formula	space group	system	expt.	theory	remark	formation energy [eV/atom]
tetragonal Ti₂Nb₂MoCo₃	P4mm	2 + 2 superlattice	-	PBEsol	-	-0.18
orthorhombic Ag₂PbSe₃	Cmc2₁	-	-	PBEsol	-	-0.07
rhombohedral Sc₄AuAg₂Cd	R3̄m	-	-	r2SCAN+D3(BJ)	-	-0.47
B1 yttrium nitride	-	-	formation enthalpy -1.55 eV/atom (fcc, 298 K)	PET-OMat-S (machine-learned potential)	-	-1.79
SrNi3	R-3m	-	-	PET-OMat-S (machine-learned potential)	-	-0.05
cubic RhBiS	P2₁3	-	-	MACE-MPA-0 (machine-learned potential)	-	-0.42
Hf3Nb3Sn2	R32	1 + 1 superlattice	-	r2SCAN+D3(BJ)-ATM	-	-0.23
trigonal Mg₄RhNiAuAg	P3m1	3 + 3 superlattice	-	r2SCAN	-	-0.35
hexagonal HfNbCS	P6̄m2	-	-	HSE06	doubtful: it includes the strain energy of another functional's geometry	-1.24
tetragonal RbAuC₂	P4/mmm	-	-	PET-MAD-S 1.6 (machine-learned potential)	-	0.08
tetragonal CrCo₂Ru	I4̄m2	-	-	LDA	doubtful: it includes the strain energy of another functional's geometry	0.04
C14 Nb₂Co₃Si	-	-	-	PBEsol	-	-0.53
tetragonal Y₂BiO₂	I4/mmm	-	-	HSE06	doubtful: it includes the strain energy of another functional's geometry	-2.90
monoclinic Al₂SeSCl₂	Pm	-	-	PBEsol+D3	doubtful: it includes the strain energy of another functional's geometry	-1.26
trigonal Ru₃Co₂Ni	P3m1	-	-	MACE-MPA-0 (machine-learned potential)	-	0.12
tetragonal MgLa₂CoCd	P4/mmm	-	-	PBEsol	-	-0.16
monoclinic SiGeS₂Se₂	C2/m	2 + 2 superlattice	-	r2SCAN+D3(BJ)	-	-0.49
monoclinic Bi₂TaNbO₈	P2	1 + 1 superlattice	-	MS2	doubtful: it includes the strain energy of another functional's geometry	-2.17
orthorhombic Cr₅Sn	Cmmm	-	-	PET-OMat-S (machine-learned potential)	-	0.21
trigonal NaCuMnSe₂	P3m1	-	-	SCAN	doubtful: it includes the strain energy of another functional's geometry	-0.76
B2 NiMn	Pm3̄m	-	-	HSE06	-	-0.43
tetragonal Pt₄NiCu₃	P4/mmm	-	-	r2SCAN	-	-0.15
tetragonal Y₆ZnCdN₂	P4/mmm	1 + 1 superlattice	-	r2SCAN	-	-0.85
monoclinic Pd₂AlSn	P2₁/c	2 + 2 superlattice	-	PBEsol	-	-0.67
tetragonal GeSeS	P4̄m2	2 + 2 superlattice	-	RPA@r2SCAN	-	-0.37
orthorhombic Li₂TaNbFe₂Sn₂	Pmn2₁	2 + 2 superlattice	-	LDA	doubtful: it includes the strain energy of another functional's geometry	-0.32
monoclinic HfZrRu₂N₄	P2/m	-	-	PET-MAD-S 1.6 (machine-learned potential)	-	-0.91
tetragonal LaRuIrAsSi	P4mm	1 + 1 superlattice	-	vdW-DF3-opt1	doubtful: it includes the strain energy of another functional's geometry	-0.85
orthorhombic Y₃PSbAs	Pmmn	2 + 2 superlattice	-	LDA	-	-1.52
orthorhombic LaCuHgAu	Amm2	1 + 1 superlattice	-	r2SCAN+SOC	doubtful: it includes the strain energy of another functional's geometry	-0.47
cubic TaFe₄Zn	F4̄3m	-	-	LDA	-	-0.20
monoclinic Hg₂BiSbAs₂	Pm	1 + 1 superlattice	-	PBEsol	-	0.08